Simulation summary

Q: What does GGA-PBEsol give for Li2MgGeSe2S2 (C2)?
A: The mean electronic relative permittivity is 5.021 and the long-wavelength refractive index (mean over directions) is 2.241.

Task: estimate the r²SCAN result for Y3In3Bi2O14 (C2) (remark: doubtful: the cell and its end members may not have kept one structure).
Answer: energy of mixing from Y3BiO7 and In3BiO7 in the Cmcm structure 9.273 meV/atom

Q: What does r2SCAN+D3(BJ) give for Sc2H2IBr3 (P3m1)?
A: The lowest optical phonon at the zone centre (negative if imaginary) is 18.27 cm⁻¹.

Q: What does MACE-MPA-0 (machine-learned potential) give for BaAsO3 (Fm-3m)?
A: The lowest optical phonon at the zone centre (negative if imaginary) is -213.6 cm⁻¹.

Task: estimate the HSE06 result for MgCdGa4O8 (F-43m).
Answer: calculated smallest direct gap 4.073 eV

Q: What does GGA-PBEsol give for AlCoRhNi (Pmmm)?
A: The density is 8.617 g/cm³, the mean distance to the nearest neighbour is 2.528 Å, the mean distance from Co to its 12 nearest neighbours is 2.566 Å and the mean distance from Rh to its 12 nearest neighbours is 2.566 Å.

Q: What does BEEF-vdW give for Y4PAsBi2 (P2/m)?
A: The energy of formation is -1.18 eV per atom.

Q: What does GGA-PBEsol give for In2Ga4SbP5 (Cm)?
A: The highest zone-centre vibration of the computed cell is 369.1 cm⁻¹ and the energy of mixing from InGa2P3 and InGa2Sb3 in the Cmc21 structure is 41.47 meV/atom.

Task: estimate the r²SCAN result for Lu2B2O4SeS (Cm).
Answer: energy of formation -2.69 eV per atom

Task: estimate the LDA result for VS2 (P63mc).
Answer: calculated band gap 0.00 eV

Task: estimate the GGA-PBEsol result for LaHTe2 (P21/m).
Answer: energy of formation -0.88 eV per atom

Q: What does HSE06 give for Ca2AuAg (P4/mmm)?
A: The lowest optical phonon at the zone centre (negative if imaginary) is 32.10 cm⁻¹.

Q: What does DD-RSH-CAM give for InGa2AlO6 (R-3) (biaxially strained by +0.75% in the (0001) plane)?
A: The calculated smallest direct gap is 5.967 eV.

Task: estimate the r²SCAN result for Sc2Co5IrB4 (Cmmm).
Answer: density of states within about 0.4 eV of the Fermi level 0.489 states/eV per atom and highest zone-centre vibration of the computed cell 755.1 cm⁻¹

Task: estimate the HSEsol result for CoPt8 (I4/mmm) (pressure: 10 GPa).
Answer: density of states within about 0.2 eV of the Fermi level 0.605 states/eV per atom, spin polarisation near the Fermi level 3.61 % and largest spin moment on one atom 2.460 μB

Task: estimate the HSE06 result for Ca2Sn3 (Immm).
Answer: energy of formation -0.48 eV per atom

Task: estimate the vdW-DF3-opt2 result for Zn3Al3SbAs2Se3 (Cm).
Answer: energy of mixing from ZnAlAsSe and ZnAlSbSe in the R3m structure 1.231 meV/atom

Task: estimate the r²SCAN result for Zn3Hg2Te5 (R3m) (remark: without LO-TO splitting).
Answer: top optical phonon 190 cm⁻¹

Q: What does HISS give for Sc2TaAsO8 (Cmmm)?
A: The bulk modulus is 225 GPa.

Q: What does r²SCAN give for Cs3KAg2As2 (Pm) (remark: doubtful)?
A: The mean electronic relative permittivity is 6.174 and the long-wavelength refractive index (mean over directions) is 2.485.

Q: What does r²SCAN give for TaNbWMo3 (Pm)?
A: The resistivity at 300 K is 4.4 μΩ cm.

Q: What does PBEsol+SOC give for Sr2CoAuP2 (P-6m2)?
A: The calculated band gap is 0.00 eV.

Q: What does r²SCAN give for TaMo2C (P63/mmc)?
A: The volume is 14.1 Å³ per atom.

Task: estimate the r2SCAN+rVV10 result for TiAuZn2 (P4/mmm).
Answer: density of states within about 0.2 eV of the Fermi level 0.870 states/eV per atom and mean Fermi velocity 3.815 10⁵ m/s